HSE06 ΔSCF on r2SCAN geometries predicts that a Zn atom (neighbours O at 2.03, 2.06, 2.09, 2.10 and 2.18 Å; nearest metal Zn at 2.82 Å) in amorphous InGaZnO₄ quenched at 3 K/ps (defect-free, melt-quenched sample 8) (remark: not checked against measurements; a learned potential made the glass) has a XPS chemical shift ΔEb of the Zn 2p level relative to its mean in the defect-free film of -0.27 eV.